DFT results

Q: What does r2SCAN+rVV10 give for Sc2Ge2Te5 [P21/m]?
A: The net magnetic moment μ is 0.00 Bohr magnetons per atom.

Task: estimate the r2SCAN+rVV10 result for BiY3O6 [R-3m].
Answer: net magnetic moment μ 0.00 Bohr magnetons per atom